{"compound": "LiNO3", "space_group": "R32", "method": "HSE06", "crystal density [g/cm³]": 2.233, "nearest-neighbor distance averaged over all atoms [Å]": 1.438, "unit cell dimension a [Å]": 4.675, "c lattice constant [Å]": 8.125, "mean distance d_avg of the 6 nearest atoms from the Li site [Å]": 2.201, "experiment": "LiNO3 (R-3c): density 2.38 g/cm³ (298 K)"}
{"compound": "Be2Bi2LiNa", "space_group": "P-3m1", "method": "PBEsol", "crystal density [g/cm³]": 6.185, "nearest-neighbor distance averaged over all atoms [Å]": 2.716, "unit cell dimension a [Å]": 4.247, "c lattice constant [Å]": 8.007, "mean distance d_avg of the 3 nearest atoms from the Bi site [Å]": 2.592}
{"compound": "ordered Ge0.125Si0.875", "space_group": "Cm", "method": "r2SCAN", "crystal density [g/cm³]": 2.733, "nearest-neighbor distance averaged over all atoms [Å]": 2.359, "unit cell dimension a [Å]": 12.82, "length of lattice vector b [Å]": 3.867, "c lattice constant [Å]": 6.697, "conventional unit cell angle β [deg]": 100.0}
{"compound": "BaO4", "space_group": "P2/m", "method": "rVV10", "crystal density [g/cm³]": 4.261, "nearest-neighbor distance averaged over all atoms [Å]": 1.639, "unit cell dimension a [Å]": 3.893, "length of lattice vector b [Å]": 4.286, "c lattice constant [Å]": 4.839, "conventional unit cell angle β [deg]": 103.7}
{"compound": "Ge2Ru2SrY", "space_group": "P4mm", "method": "r2SCAN", "crystal density [g/cm³]": 6.652, "nearest-neighbor distance averaged over all atoms [Å]": 2.684, "unit cell dimension a [Å]": 4.316, "c lattice constant [Å]": 7.021, "mean distance d_avg of the 9 nearest atoms from the Y site [Å]": 3.022}
{"compound": "CGaSc2Y", "space_group": "P4/mmm", "method": "r2SCAN", "crystal density [g/cm³]": 4.431, "nearest-neighbor distance averaged over all atoms [Å]": 2.470, "unit cell dimension a [Å]": 4.507, "c lattice constant [Å]": 4.807, "mean distance d_avg of the 6 nearest atoms from the C site [Å]": 2.303}
{"compound": "AlGa2PSb2", "space_group": "I-4m2", "method": "PBEsol", "crystal density [g/cm³]": 5.932, "nearest-neighbor distance averaged over all atoms [Å]": 2.694, "unit cell dimension a [Å]": 5.252, "c lattice constant [Å]": 8.949, "mean distance d_avg of the 6 nearest atoms from the P site [Å]": 2.753}
{"compound": "I6In2RbSc", "space_group": "R3", "method": "r2SCAN", "crystal density [g/cm³]": 4.033, "nearest-neighbor distance averaged over all atoms [Å]": 3.078, "unit cell dimension a [Å]": 8.518, "c lattice constant [Å]": 22.04, "mean distance d_avg of the 6 nearest atoms from the Sc site [Å]": 2.912}